{"formula": "(0001) face of α-quartz (SiO2), originally adsorbate-free and capped by Si-O-Si bridges, with 2.8 × 10¹⁴ O atoms/cm² each replaced by 2 Cl", "case": "A = 1.44 nm² per surface cell", "xc": "r²SCAN+rVV10", "remark": "a rebuilt layer, which a real surface needn't reach", "E_vac(modified) − E_vac(unmodified), each relative to the potential deep in the slab [eV]": 0.05}
{"formula": "baddeleyite-type hafnia", "case": "Cu_Hf defect, charge 0, spin 1/2, about C1 symmetry, nucleus: O with 1 Cu at 1.86 Å and 2 Hf at 2.13 to 2.17 Å, 2.77 Å from the atom with the most spin", "xc": "HSE06", "remark": "a lower, rearranged state exists", "¹⁷O principal hyperfine coupling constant (smallest in magnitude) [MHz]": -2.18, "¹⁷O principal hyperfine coupling constant (middle by magnitude) [MHz]": -2.78, "¹⁷O A-tensor eigenvalue of largest magnitude [MHz]": -15.4, "core contribution to the ¹⁷O Fermi contact term [MHz]": 3.66}
{"formula": "low-density amorphous InGaZnO4 (5.24 g/cm³)", "case": "O atom (of a hydroxyl; neighbours Ga at 1.86 Å (which has 4 O), Ga at 1.93 Å (4 O); H at 0.997 Å; 1.0 Å from the defect) at interstitial H (charge +1; as a hydroxyl; nearest metals Ga at 2.4 Å, Ga at 2.5 Å, Zn at 2.9 Å, Zn at 3.1 Å and Ga at 3.2 Å)", "xc": "r²SCAN", "remark": "not checked against measurements; a learned potential made the glass; without the cell's charged background, about 0.2 eV higher per unit of positive charge; with the core hole its sign may differ", "initial-state O 1s core-level shift (CLS) from the mean O binding energy in the defect-free film [eV]": 0.96, "initial-state contribution to the O 1s binding energy shift, referenced to the same atom with no defect present [eV]": 1.17}
{"formula": "clean molybdenum (110) surface", "case": "bis(ethylcyclopentadienyl)ruthenium adsorbed on a full inhibitor layer of acetylacetone (enol) (bound by Hacac → C5H7O2* + ½ H2; 3.3 per nm²), 1.54 nm² slab cell, gas phase at 10 Pa", "xc": "transition-state theory on optB88-vdW//r²SCAN+rVV10", "remark": "not checked against measurements; with estimated vibrations", "log10 of the equilibrium fractional coverage by the intact molecule at 250 °C, ignoring reactions": -7.4}
{"formula": "H-terminated Si(100)-(2×1) with one H per dimer atom", "case": "reaction Si-H* + MoOCl4 → Si-MoOCl3* + HCl (ligand exchange on a hydrogen-ended surface), lateral cell area of 1.18 nm²", "xc": "r²SCAN+rVV10", "remark": "not checked against measurements; a higher saddle may lie on the way; a more strongly bound state lies off this path; the path was followed in a higher electronic state", "activation energy from the adsorbed state [eV]": 1.09, "overall barrier height, largest energy difference between any state and a later, higher one, counting desorption [eV]": 1.09}
{"formula": "α-Al2O3(0001) slab with a fluorinated surface holding 10.2 F per nm²", "case": "reaction Al(HCOO)* + 2 F* → Al vacancy + AlF2(HCOO)(g) at a top Al atom (originally bonded to 3 F and 3 O), rebuilt surface structure, A_cell = 1.37 nm²", "xc": "RPBE//r²SCAN+rVV10", "remark": "not checked against measurements; the starting site has a lower form; the surface has many rebuilt forms, and lower ones may exist", "energy cost of releasing the etch product from the surface into the gas phase [eV]": 2.91}
{"formula": "N2O* dissociation to N2* and O* on the Ru(0001) surface with 1.9 preadsorbed EtCp ligands per nm²", "case": "lateral cell area: 1.59 nm²", "xc": "r²SCAN+rVV10//rev-vdW-DF2", "remark": "the same calculation in rev-vdW-DF2 missed its lab check on clean surfaces' barriers; the barrier may be too high, as the path starts above the reactants' lowest state; the saddle has no imaginary mode on a rigid slab; the saddle is mainly another motion than the bond's breaking; the clean surface's value is doubtful; the clean surface's cell may differ in width", "ΔE_TS relative to the clean surface (gas-phase reference for both) [eV]": 0.23}